First-principles data

| compound | space group | case | theory | remark | result |
|---|---|---|---|---|---|
| hexagonal ReB2 | P63/mmc | (10-10) surface, 10.1 Å film | DFT (r2SCAN) | doubtful: it includes the strain energy of another functional's geometry | γ_surf 3.35 J m⁻² |
| BaTiO3 | Cmm2 | H substituting for O (6-fold site), under +2.4% of biaxial strain in the (110) plane, 1 in 18 | MACE-MPA-0 (machine-learned potential) | - | ΔE_sub 3.96 eV |
| Ba2Ag2PBi(11-20) | #187 | thickness t = 9.4 Å | r2SCAN+D3(BJ) | - | conduction band minimum below the vacuum level 2.84 eV |
| K2PdBrCl3 | #38 | - | DFT (r2SCAN) | - | calculated bandgap energy 1.60 eV |
| Li2Pd3Pt9Cd2 | #42 | - | DFT (r2SCAN) | - | enthalpy of formation -0.32 eV per atom |
| LiAlS2 (lithium aluminum disulfide) | #160 | (11-20) surface, thickness t = 7.6 Å | HSE06@PBE | - | IP 6.83 eV |
| HfZrSi2 | - | (100) film, about 11 Å thick (on the ordered crystal's own axes), with Ta for the outermost Zr | DFT (PBEsol) | - | density of electronic states g(E) within roughly 0.2 eV on either side of the Fermi level 0.428 states/eV per atom |
| stishovite (silica) | - | neutral F in an interstitial position (F_i), 24-atom supercell | mBJ | - | net spin magnetization integrated over the cell 1 Bohr magnetons; max. atomic spin moment ms 0.679 Bohr magnetons |